* orthorhombic Hf(CN2)2 (Pbcn, orthorhombic): hybrid DFT (HSE06) theoretical least direct gap 4.14 eV, theoretical band gap with spin-orbit coupling 4.11 eV
* rhombohedral Er2PdAl3 (R-3m, rhombohedral): DFT (r2SCAN) (remark: 4f moments left out) net magnetic moment 0.00 μB/atom
* Cd5TeSe4 (R3m): DFT (r2SCAN) binding energy of a hydrogen-like donor 11.4 meV, orbital radius of a hydrogen-like donor 60.1 Å, static permittivity that screens a point charge 10.5
* tetragonal AgAlSnSe4 (I-4, tetragonal): DFT (r2SCAN) bulk modulus 32 GPa
* monoclinic Sr8Mn4SnGe7O4S24 (Cm, monoclinic): DFT (r2SCAN) volume 23.8 Å³/atom
* hexagonal NaLiBi (P-62m, hexagonal), (21-31) face: r2SCAN+rVV10 surface energy 0.52 J/m2
* LiSrN (Pnma): DFT (r2SCAN) shear modulus 27 GPa, Young's modulus 71 GPa
* monoclinic Pd8Zn2P (C2/m, monoclinic): DFT (r2SCAN) net magnetic moment 0.00 μB/atom
* Na3CrF6 (P21/c): r2SCAN+rVV10 bulk modulus 58 GPa
* rhombohedral Ta6MnAl6 (R-3m, rhombohedral), (20-25) face: DFT (r2SCAN) surface energy 2.19 J/m2
* orthorhombic Sr2Bi2Se5 (Pnma, orthorhombic): r2SCAN+rVV10 theoretical band gap 1.11 eV
* monoclinic Y2O2(TeO3) (P2_1/c, monoclinic), (11-1) face: DFT (r2SCAN) surface energy 0.75 J/m2